monoclinic Y6RhPd2 (space group P2_1/c, monoclinic)
functional: r²SCAN
electric field gradient (EFG) Vzz at rhodium nuclei: 2.07 ×10²¹ V/m²
ηQ(Rh): 0.85
electric field gradient (EFG) Vzz at palladium nuclei: -9.54 ×10²¹ V/m²
ηQ(Pd): 0.65
magnitude of CQ(Pd): 152 MHz
maximum palladium nuclear quadrupole resonance (NQR) frequency: 42.7 MHz

tetragonal MgTi2In3 (space group P4/mmm, tetragonal)
functional: r²SCAN
450 nm reflectance: 57 %
550 nm reflectance: 55 %
633 nm reflectance: 56 %
650 nm reflectance: 55 %

brannerite-type copper metavanadate (space group C2/m, monoclinic)
functional: r²SCAN+U
average spin moment ms per Cu site including the moments it induces: 1 μ_B

α-Zn3P2 (space group P42/nmc)
functional: r²SCAN + SOC
r²SCAN bandgap including SOC: 0.67 eV
experimental value: band gap 1.5 eV (300 K, direct)

monoclinic C14H16FeN2O6 (space group P2_1/c, monoclinic)
functional: r²SCAN+rVV10
second-order elastic constant C44: 9.5 GPa
second-order elastic constant C55: 13.8 GPa
second-order elastic constant C66: 9.6 GPa
second-order elastic constant C15: 15.0 GPa
second-order elastic constant C25: 4.1 GPa
second-order elastic constant C35: 7.9 GPa

Ca2Pt3ZnGa4 (space group P-4m2)
functional: r²SCAN
(ρλ)_max (worst transport axis): 29.1 ×10⁻¹⁶ Ω m²

CsBa2IO6 (space group R-3)
functional: r²SCAN shifted to the HSE06 gap
direct-transition absorption onset at α = 1 × 10⁴ cm⁻¹: 5.11 eV
theoretical E_onset − Eg: 0.61 eV
direct-transition absorption onset at α = 10 × 10⁴ cm⁻¹: 5.95 eV
direct-transition absorption coefficient α(589 nm): 0.00 per μm
ideal solar cell efficiency for a 0.5 μm thick absorber with direct absorption only: 0.0 %

orthorhombic Ni2Rh2GeSi (space group Pmc2_1, orthorhombic)
functional: r²SCAN
bare intraband plasma frequency ħω_p: 2.60 eV
lowest bare plasma energy over all polarisations: 2.33 eV
lowest plasmon energy ħω_pl: 21.58 eV
solar energy absorption of an opaque layer: 47 %
luminous transmittance of a 10 nm thick film: 26 %
width of the hyperbolic region: 0.00 eV

trigonal BaMoAsO6 (space group P312, trigonal)
functional: r²SCAN+U
formation enthalpy: -2.2 eV atom⁻¹

monoclinic Ba3Mg2Sb4 (space group C2/m, monoclinic)
functional: r²SCAN+rVV10
interband part of Im ε(ω) at a photon energy of 0.5 eV: 0.95
interband part of Im ε(ω) at a photon energy of 0.75 eV: 0.76
interband part of Im ε(ω) at a photon energy of 1 eV: 0.91
interband part of Im ε(ω) at a photon energy of 1.25 eV: 1.2
interband part of Im ε(ω) at a photon energy of 1.5 eV: 1.8
interband part of Im ε(ω) at a photon energy of 2 eV: 5.2

tetragonal BaCuAuSn2 (space group I-4m2, tetragonal)
functional: r²SCAN
V/N: 25 Å3/atom

orthorhombic La3Ga3Si2 (space group Cmcm, orthorhombic)
functional: r²SCAN
real part of the dielectric function at 633 nm: 2.7
dielectric loss factor ε″ at 633 nm wavelength: 19

triclinic RbSbO(OH)4 (space group P-1, triclinic)
functional: r²SCAN shifted to the HSE06 gap
zero-frequency electronic refractive index: 1.61
ion-clamped dielectric constant: 2.60
refractive index at 589 nm: 1.63
optical anisotropy Δn in the long-wavelength limit: 0.024
Δn(589 nm): 0.025
Abbe number: 58

SrGdCuTeSe2 (space group Cmcm), 155Gd Mössbauer spectrum
functional: r²SCAN+rVV10
Gd isomer shift relative to the SmPd3 source: 0.56 mm/s
Gd Mössbauer quadrupole coupling constant e²qQ: 1.54 mm/s
electric field gradient (EFG) Vzz at gadolinium nuclei: 3.51 ×10²¹ V/m²
ηQ(Gd): 0.86

trigonal K3LiBe2H8 (space group P-3m1, trigonal)
functional: r²SCAN
hole eff. mass (ab plane): 4.1 m_e
c-axis hole effective mass: 0.91 m_e

tetragonal Sr2Sc2Sb2S (space group I4/mmm, tetragonal)
functional: r²SCAN+rVV10
electric field gradient (EFG) Vzz at strontium nuclei: -4.35 ×10²¹ V/m²
ηQ(Sr): 0.00
magnitude of CQ(Sr): 32.1 MHz
maximum strontium nuclear quadrupole resonance (NQR) frequency: 5.35 MHz
electric field gradient (EFG) Vzz at scandium nuclei: -6.00 ×10²¹ V/m²
ηQ(Sc): 0.44